Calculated properties

We ran PET-OMat-S (machine-learned potential) on substitutional Bi on the Te site (site 3 of 7) in cadmium mercury zinc telluride (CdHg4Zn2Te7) (Imm2) (substitution level 1/14) and found that its substitutional energy is 1.31 eV.

We ran WC on intermetallic Ni6Cu5Al (Immm) and found that its DOS near EF (about ±0.4 eV) is 1.102 states/eV per atom.

We ran optB88-vdW on a neutral S-on-P antisite in NiPS (Pca2_1) (vs. pure elements, 24 atoms/cell) (remark: doubtful: it includes the strain energy of another functional's geometry) and found that its energy of formation is 0.03 eV.

When the (001) surface of RuSeTe (P21/c) (12.3 Å film) is calculated with HSE06, the calculated minimum direct energy gap is 1.506 eV.

When a (110)-oriented surface of calcium iron oxide (Ca4FeO5) (I4/m) (film 10.4 angstroms in thickness) is calculated with PBEsol+U, the net magnetic moment μ is 0.40 Bohr magnetons per atom.

We ran PBEsol on a (11-20)-oriented surface of Ga2AlB2As5 (R3m) (film 3.7 angstroms in thickness) and found that its γ_surf is 0.48 J m-2.

When a (100)-oriented surface of famatinite-type InGa3N4 (film 6.9 angstroms in thickness) is calculated with HSE06, the average nearest-neighbour interatomic distance is 1.888 Å, the separation of the film's two opposite outermost atomic planes is 6.182 Å and the smallest interatomic separation is 1.472 Å.

When substitutional Ga on the Sn site in indium tin antimonide (InSnSb) (P3m1) (dopant: Ga, 25%) is calculated with HSE06, the DOS near EF (about ±0.4 eV) is 0.319 states/eV per atom.

We ran optB88-vdW on a (001)-oriented surface of Ag2ClF2 (Fddd) (film 9.5 angstroms in thickness) and found that its DOS near EF (about ±0.2 eV) is 0.652 states/eV per atom.

When yttrium iron germanide (YFeGe2) (R-3m) is calculated with HISS (remark: not the ground state), the DOS near EF (about ±0.4 eV) is 0.281 states/eV per atom, the DOS spin polarization near EF is -20.50 % and the maximum local spin moment is 2.965 μ_B.

We ran r2SCAN on a neutral Pt monovacancy (8-fold site) in lanthanum platinum palladium phosphide (La2Pt6Pd2P) (Cm) (supercell of 33 atoms) and found that its mean outward NN displacement Δr around the defect is -0.048 Å and its maximum host-atom displacement is 0.094 Å.

When substitutional Sb on the Bi site in intermetallic Pd9CuBi2 (P4/mmm) (substitution level 1/4) is calculated with optB88-vdW (remark: doubtful: it includes the strain energy of another functional's geometry), the substitutional energy is -0.46 eV.

When intermetallic W4Ni9 (R-3m) is calculated with HSE06, the DOS near EF (about ±0.4 eV) is 0.711 states/eV per atom.

When a (110)-oriented surface of intermetallic Pd2AgSn (Fm-3m) (film 9.0 angstroms in thickness) is calculated with PBEsol, the DOS near EF (about ±0.2 eV) is 0.444 states/eV per atom.

When substitutional Al on the Ge site in scandium germanide (Sc5Ge3) (P6_3/mcm) (substitution level 1/12) is calculated with BEEF-vdW, the DOS near EF (about ±0.4 eV) is 0.698 states/eV per atom.

We ran PBEsol on francium telluride (Fr2Te3) (Cc) and found that its calculated largest eigenvalue gap in the neighborhood of the Fermi level is 0.520 eV and its calculated E_LUMO − E_HOMO is 0.520 eV.

We ran CHGNet 0.3.0 (machine-learned potential) on a (101)-oriented surface of hafnium silicide (Hf3Si2) (P4/mbm) (film 6.4 angstroms in thickness) and found that its γ_surf is 1.63 J m-2.

We ran HSE06 on a neutral native Ta interstitial in tantalum niobium indium carbide (TaNbInC) (P-6m2) (vs. pure elements, 32 atoms/cell) (remark: doubtful: it includes the strain energy of another functional's geometry) and found that its energy of formation is 6.83 eV.

We ran r2SCAN on HgZn2S2Se (P3m1) and found that its average volume per atom is 22.7 Å3/atom.

We ran r2SCAN on a (110)-oriented surface of intermetallic Zr2TiNi (P4mm) (film 8.7 angstroms in thickness) and found that its average nearest-neighbour interatomic distance is 2.589 Å, its separation of the film's two opposite outermost atomic planes is 6.613 Å and its smallest interatomic separation is 2.331 Å.

We ran MS-PBEl on intermetallic TaWMo (I4mm) and found that its DOS near EF (about ±0.2 eV) is 0.387 states/eV per atom and its average vF is 8.025 10⁵ m/s.

We ran r2SCAN on Na4H12N8C8O11F (Cm) and found that its maximum local spin moment is 0.468 μ_B.

When the (110) surface of Ir4Rh (I4/m) (12.8 Å film) is calculated with PBEsol, the E_vac − EF is 5.14 eV.

When a neutral Sr vacancy (site 2 of 2) in Sr2AuAl (R3m) (52-atom cell, from the pure elements) is calculated with r²SCAN+SOC (remark: doubtful: it includes the strain energy of another functional's geometry), the energy of formation is 2.04 eV.